amorphous In-Ga-Zn oxide (In:Ga:Zn = 3:1:1), In atom (bonded to 6 O; to 5 O without the defect; 2.68 Å from the defect) at interstitial H (charge -1; as a hydroxyl; nearest metals Zn at 2.4 Å, In at 2.6 Å, Ga at 2.6 Å, In at 2.7 Å and In at 2.9 Å) | LAK on r2SCAN geometries (remark: such values missed their lab check, which had only other elements; a learned potential made the glass; metals trap two of the electrons, and in HSE06 such forms are almost never as stable as charge +1; includes a lasting rearrangement of the glass; the sign means little, as η is near 1) | quadrupole coupling constant C_Q of ¹¹⁵In -132 MHz
a-InGaZnO (In:Ga:Zn = 2:1:3), In atom (neighbours O at 2.08, 2.21, 2.24 and 2.27 Å; H at 1.79 Å; nearest metal In at 3.31 Å; 1.79 Å from the defect) at an O vacancy holding one H (charge +1; as H on metal; the missing O was bonded to 3 In and 1 Zn; nearest metals In at 2.0 Å, Zn at 2.3 Å, In at 2.4 Å, In at 2.5 Å and Zn at 2.8 Å) | LAK on r2SCAN geometries (remark: such values missed their lab check, which had only other elements; a learned potential made the glass) | quadrupole coupling constant C_Q of ¹¹⁵In -414 MHz | electric field gradient asymmetry parameter 0.26
amorphous In-Ga-O with In:Ga = 3:1, In atom (bonded to 6 O; 3.95 Å from the defect) at an O vacancy (charge +2; the missing O was bonded to 2 In and 2 Ga; nearest metals Ga at 2.0 Å, Ga at 2.1 Å, In at 2.6 Å, In at 2.7 Å and In at 3.6 Å) | DFT-r2SCAN (remark: such values missed their lab check, which had only other elements; a learned potential made the glass) | quadrupole coupling constant C_Q of ¹¹⁵In 213 MHz | electric field gradient asymmetry parameter 0.79
amorphous In-Zn-O with In:Zn = 2:1, In atom (bonded to 5 O; 2.69 Å from the defect) at interstitial H (charge -1; as a hydroxyl; nearest metals In at 2.4 Å, In at 2.7 Å, In at 2.7 Å, In at 3.3 Å and In at 3.4 Å) | LAK on r2SCAN geometries (remark: such values missed their lab check, which had only other elements; a learned potential made the glass; it may ionize in a larger cell; metals trap two of the electrons, and in HSE06 such forms are almost never as stable as charge +1) | quadrupole coupling constant C_Q of ¹¹⁵In 174 MHz
amorphous In-Zn-O with In:Zn = 5:1, In atom (bonded to 6 O; 3.76 Å from the defect) at an O vacancy (charge +2; the missing O was bonded to 3 In; nearest metals In at 2.1 Å, In at 2.1 Å, In at 2.7 Å, Zn at 3.0 Å and In at 3.8 Å) | HSE06 on r2SCAN geometries (remark: such values missed their lab check, which had only other elements; a learned potential made the glass) | quadrupole coupling constant C_Q of ¹¹⁵In 355 MHz
a-InGaZnO (In:Ga:Zn = 4:1:1), In atom (bonded to 6 O at 2.05 to 2.53 Å), undefected host, quenched structure no. 5 | r2SCAN with semicore states (remark: such values missed their lab check, which had only other elements; a learned potential made the glass) | quadrupole coupling constant C_Q of ¹¹⁵In 248 MHz
a-InGaZnO (In:Ga:Zn = 2:1:2), In atom (bonded to 6 O; to 5 O without the defect; 3.85 Å from the defect) at an O vacancy with one H 2.9 Å away (charge -1; as H on metal; the missing O was bonded to 2 Ga and 1 Zn; the metals nearest to the vacant site are In at 2.1 Å, In at 2.1 Å, Zn at 2.2 Å, Zn at 3.3 Å and Ga at 3.4 Å) | DFT-r2SCAN (remark: such values missed their lab check, which had only other elements; a learned potential made the glass; it may ionize in a larger cell; metals trap two of the electrons, and in HSE06 such forms are almost never as stable as charge +1; includes a lasting rearrangement of the glass) | quadrupole coupling constant C_Q of ¹¹⁵In -113 MHz | electric field gradient asymmetry parameter 0.27
a-InGaZnO (In:Ga:Zn = 10:1:1), In atom (neighbours O at 2.16, 2.19, 2.19 and 2.20 Å; H at 1.82 Å; nearest metal Ga at 3.37 Å; 1.82 Å from the defect) at interstitial H (charge -1; as H on metal; nearest metals In at 1.8 Å, Zn at 2.2 Å, In at 2.8 Å, In at 3.2 Å and In at 3.2 Å) | DFT-r2SCAN (remark: such values missed their lab check, which had only other elements; a learned potential made the glass; usually not the lowest form at this charge; includes a lasting rearrangement of the glass; the sign means little, as η is near 1) | quadrupole coupling constant C_Q of ¹¹⁵In -265 MHz | electric field gradient asymmetry parameter 0.91
amorphous In-Ga-O with In:Ga = 2:1, In atom (bonded to 6 O at 2.06 to 2.46 Å), undefected host, quenched structure no. 7 | LAK on r2SCAN geometries (remark: such values missed their lab check, which had only other elements; a learned potential made the glass; the sign means little, as η is near 1) | quadrupole coupling constant C_Q of ¹¹⁵In -209 MHz
amorphous In-Ga-Zn oxide (In:Ga:Zn = 1:2:1), In atom (bonded to 6 O; 3.86 Å from the defect) at an O vacancy (charge 0; the missing O was bonded to 1 In and 2 Zn; nearest metals Zn at 1.6 Å, In at 1.6 Å, Zn at 1.9 Å, Ga at 3.4 Å and Ga at 3.6 Å) | LAK on r2SCAN geometries (remark: such values missed their lab check, which had only other elements; a learned potential made the glass) | quadrupole coupling constant C_Q of ¹¹⁵In -70 MHz
a-InGaZnO (In:Ga:Zn = 2:3:1), In atom (bonded to 6 O; 3.99 Å from the defect) at an O vacancy (charge 0; the missing O was bonded to 1 In, 2 Ga and 1 Zn; nearest metals In at 1.6 Å, Ga at 1.7 Å, Ga at 2.3 Å, Zn at 2.8 Å and Ga at 3.4 Å) | LAK on r2SCAN geometries (remark: such values missed their lab check, which had only other elements; a learned potential made the glass; the sign means little, as η is near 1) | quadrupole coupling constant C_Q of ¹¹⁵In 244 MHz
amorphous In-Ga-O with In:Ga = 1:1, In atom (bonded to 6 O; 3.55 Å from the defect) at interstitial H (charge +1; as a hydroxyl; nearest metals In at 2.7 Å, In at 2.7 Å, In at 2.8 Å, Ga at 3.0 Å and Ga at 3.4 Å) | DFT-r2SCAN (remark: such values missed their lab check, which had only other elements; a learned potential made the glass) | quadrupole coupling constant C_Q of ¹¹⁵In -395 MHz | electric field gradient asymmetry parameter 0.08
glassy In<sub>2</sub>O<sub>3</sub>, In atom (bonded to 5 O; to 6 O without the defect; 2.66 Å from the defect) at an O vacancy holding one H (charge +1; as H on metal; the missing O was bonded to 4 In; nearest metals In at 1.9 Å, In at 2.2 Å, In at 2.2 Å, In at 2.7 Å and In at 3.4 Å) | HSE06 on r2SCAN geometries (remark: such values missed their lab check, which had only other elements; a learned potential made the glass) | quadrupole coupling constant C_Q of ¹¹⁵In 168 MHz
amorphous In-Zn-O with In:Zn = 1:3, In atom (bonded to 5 O; 2.58 Å from the defect) at an O vacancy (charge +2; the missing O was bonded to 2 In and 2 Zn; nearest metals Zn at 2.3 Å, Zn at 2.4 Å, In at 2.5 Å, In at 2.6 Å and Zn at 2.9 Å) | DFT-r2SCAN (remark: such values missed their lab check, which had only other elements; a learned potential made the glass) | quadrupole coupling constant C_Q of ¹¹⁵In -274 MHz | electric field gradient asymmetry parameter 0.45
a-InGaZnO (In:Ga:Zn = 5:1:6), In atom (bonded to 5 O at 2.08 to 2.34 Å), undefected host, quenched structure no. 7 | r2SCAN with semicore states (remark: such values missed their lab check, which had only other elements; a learned potential made the glass) | quadrupole coupling constant C_Q of ¹¹⁵In 268 MHz
a-InGaZnO (In:Ga:Zn = 3:2:1), In atom (bonded to 6 O; 3.65 Å from the defect) (the higher in coupling of 2 such) at interstitial H (charge -1; as H on metal; nearest metals Ga at 1.6 Å, Ga at 2.9 Å, In at 3.0 Å, Zn at 3.5 Å and Ga at 3.5 Å) | DFT-r2SCAN (remark: such values missed their lab check, which had only other elements; a learned potential made the glass; usually not the lowest form at this charge) | quadrupole coupling constant C_Q of ¹¹⁵In 209 MHz | electric field gradient asymmetry parameter 0.62
amorphous In-Ga oxide (In:Ga = 1:2), In atom (bonded to 5 O at 2.11 to 2.34 Å), defect-free, quenched sample 6 | r2SCAN with semicore states (remark: such values missed their lab check, which had only other elements; a learned potential made the glass) | quadrupole coupling constant C_Q of ¹¹⁵In 241 MHz
amorphous In-Zn-O with In:Zn = 1:5, In atom (bonded to 5 O; 2.98 Å from the defect) at an O vacancy (charge 0; the missing O was bonded to 4 Zn; nearest metals Zn at 1.6 Å, Zn at 1.7 Å, Zn at 1.8 Å, Zn at 2.5 Å and In at 3.0 Å) | LAK on r2SCAN geometries (remark: such values missed their lab check, which had only other elements; a learned potential made the glass; it may ionize in a larger cell) | quadrupole coupling constant C_Q of ¹¹⁵In -258 MHz
a-InGaZnO (In:Ga:Zn = 1:4:1), In atom (bonded to 5 O; 3.49 Å from the defect) at interstitial H (charge -1; as H on metal; nearest metals Zn at 1.7 Å, Zn at 1.7 Å, Ga at 2.6 Å, Ga at 3.1 Å and In at 3.3 Å) | DFT-r2SCAN (remark: such values missed their lab check, which had only other elements; a learned potential made the glass; usually not the lowest form at this charge) | quadrupole coupling constant C_Q of ¹¹⁵In 376 MHz | electric field gradient asymmetry parameter 0.41
low-density a-InGaZnO<sub>4</sub> model with ρ = 5.53 g·cm⁻³, In atom (bonded to 6 O; 3.98 Å from the defect) at an O vacancy with one H 2.5 Å away (charge -1; as H on metal; the missing O was bonded to 4 In; the metals nearest to the vacant site are In at 1.9 Å, In at 2.0 Å, In at 2.5 Å, In at 2.7 Å and Ga at 3.6 Å) | HSE06 on r2SCAN geometries (remark: such values missed their lab check, which had only other elements; a learned potential made the glass; metals trap two of the electrons, and in HSE06 such forms are almost never as stable as charge +1; includes a lasting rearrangement of the glass) | quadrupole coupling constant C_Q of ¹¹⁵In 187 MHz
amorphous In-Zn-O with In:Zn = 1:1, In atom (bonded to 5 O; 2.96 Å from the defect) at an O vacancy with one H 2.0 Å away (charge -1; as H on metal; the missing O was bonded to 3 In and 1 Zn; the metals nearest to the vacant site are Zn at 1.5 Å, In at 2.0 Å, In at 2.3 Å, In at 2.8 Å and In at 3.0 Å) | LAK on r2SCAN geometries (remark: such values missed their lab check, which had only other elements; a learned potential made the glass; it may ionize in a larger cell; metals trap two of the electrons, and in HSE06 such forms are almost never as stable as charge +1) | quadrupole coupling constant C_Q of ¹¹⁵In -82 MHz
amorphous In-Zn-O with In:Zn = 1:2, In atom (bonded to 5 O at 2.11 to 2.25 Å), undefected host, quenched structure no. 3 | LAK on r2SCAN geometries (remark: such values missed their lab check, which had only other elements; a learned potential made the glass) | quadrupole coupling constant C_Q of ¹¹⁵In -160 MHz